First-principles data

Q: What does MACE-MPA-0 (machine-learned potential) give for the (100) RhNbAs2 surface (space group Pnma) (t_film = 8.5 Å)?
A: The surface energy is 1.39 J/m².

Task: estimate the r2SCAN result for a neutral Fe-on-Ti antisite defect (Fe_Ti) (site 1 of 2) in FeTi3S6 (space group P-31c) (40-site supercell).
Answer: mean outward shift of the defect site's first shell of neighbours 0.007 Å and largest shift of a host atom 0.044 Å